Calculated properties

Tricarbonyl(trimethylenemethane)ruthenium adsorbed on a full inhibitor layer of butanethiol (bound by BuSH + OH* → C4H9S* + H2O; 3.8 per nm²), less one molecule per cell, on amorphous RuO2 film on Ru(0001) bearing 3.8 OH/nm² (model of the native oxide on Ru) (1.57 nm² cell) was studied in r²SCAN+rVV10 (remark: not checked against measurements; its electronic state is in doubt; one patch of a glass that a learned potential made; the reference layer relaxed to a lower form), where its adsorption energy for molecular (undissociated) adsorption, negative if favorable equals -0.59 eV.

Within r²SCAN+rVV10//rev-vdW-DF2, CH2CNHCH2 adsorbed on Ni(111) (remark: the same calculation in rev-vdW-DF2 missed its lab check) is found to have an E_f [CH4(g)/NH3(g)/H2(g) reference] of 3.54 eV.

substitutional Al at a site 2.5 Å below the Cu(110) surface was studied in BEEF-vdW on rescaled rev-vdW-DF2 geometries (remark: the same calculation in rev-vdW-DF2 missed its lab check on pure metals), where its Al_Cu defect formation energy with chemical potentials from solid Al and solid Cu equals -0.66 eV and its energy of segregation from the corresponding site 3.7 Å deep to this site (negative if favorable) equals -0.02 eV.

gas-phase negative ion formation via e⁻ + GeH2Br → GeHBr⁻ + H was studied in CCSD(T)//ωB97X-D3(BJ) (remark: not checked against measurements), where its thermochemical threshold at 0 K equals 0.52 eV.

A free-standing [111] nanowire (d = 1.19 nm) of W [Im-3m] (19 atoms per repeat) was studied in r2SCAN (remark: not checked against measurements), where its energy ΔE above the bulk crystalline phase (T = 0 K) equals 1.266 eV per atom and its (E − E_bulk)/A at 0 K (A the nominal surface area) equals 3.77 J m⁻².

the gas-phase dissociative electron attachment e⁻ + IrI2 → IrI⁻ + I was studied in CCSD(T)//ωB97X-D3(BJ) (remark: not checked against measurements; includes a large, rough spin-orbit shift; a ground state's spin is unsure), where its thermochemical threshold at 0 K equals 0.74 eV.

The B(Ge)–Si(Ge) pair in α-Ge (at the measured lattice, charge -1, atom: B with 1 Si at 2.08 Å and 3 Ge at 2.15 to 2.16 Å, part of the defect) was studied in PBEsol ΔSCF on r²SCAN geometries (remark: such values missed their lab check, which had only other elements; one k-point can split like atoms by about 0.3 eV), where its B 1s core-level shift with respect to B_Ge in the -1 charge state equals -0.09 eV.

hydrogen-occupied oxygen vacancy (one H) in a-In-Ga-Zn-O, metal atomic ratio In:Ga:Zn = 10:1:1 (mean over sites) was studied in HSE06 + transition-state theory with r²SCAN prefactors (remark: a learned potential made the glass; not checked against measurements; in r2SCAN it would probably ionise first at some sites), where its log10 k_hop(100 °C) in s⁻¹, minimum-Ea transfer of H from a metal cation to a lattice oxygen giving OH, charge state +1 equals -0.8, its log10 k_hop(250 °C) in s⁻¹, minimum-Ea transfer of H from a metal cation to a lattice oxygen giving OH, charge state +1 equals 3.2 and its log10 k_hop(400 °C) in s⁻¹, minimum-Ea transfer of H from a metal cation to a lattice oxygen giving OH, charge state +1 equals 5.4.

Within harmonic free energies on r²SCAN+rVV10//rev-vdW-DF2, NH3 adsorbed on Al/Co-terminated CoAl(110) (0.91 nm² cell) (remark: not checked against measurements; rough, and ignores reactions) is found to have an equilibrium surface density of the adlayer, 200 °C, 10 Pa NH3 of 0.0 per nm², an equilibrium surface density of the adlayer, 300 °C, 10 Pa NH3 of 0.0 per nm² and an equilibrium surface density of the adlayer, 400 °C, 10 Pa NH3 of 0.0 per nm².

Within r²SCAN+rVV10, the reaction Si3H8(g) → Si3H7* + H* (dissociative adsorption) at two neighbouring rebonded atoms at a step's foot (bare Si and bare Si) on otherwise H-passivated Si(001)-2×1 surface with rebonded SB steps (4.73 nm² cell) (remark: this method missed its lab check on barriers; no saddle was found) is found to have an activation barrier from the start of the path of 0.00 eV.

Within PBEsol + Boltzmann transport with a constant mean free path, InZr3 [Pm-3m] (r2SCAN structure) (remark: the same calculation in r2SCAN missed its lab check) is found to have an apparent carrier density 1/(e·abs(⟨RH⟩)) at 295 K of 2.15 ×10²² cm⁻³ and a Hall mobility per nm of mean free path at 295 K of 1.94 cm²/(V s).

Within RPBE//rev-vdW-DF2, Mo(111) bearing a layer of Mo adatoms (1.2 nm² cell) (remark: not checked against measurements; lies above a mixture of thinner and denser layers in rev-vdW-DF2) is found to have an adlayer formation energy per adsorbate at 3.3/nm², with bulk Mo as the reference state of 0.12 eV, an adlayer formation energy per adsorbate at 7.5/nm², with bulk Mo as the reference state of 0.04 eV, an adlayer formation energy per adsorbate at 9.2/nm², with bulk Mo as the reference state of 0.11 eV, an adlayer formation energy per adsorbate at 11.6/nm², with bulk Mo as the reference state of 0.03 eV and an adlayer formation energy per adsorbate at 13.3/nm², with bulk Mo as the reference state of 0.04 eV.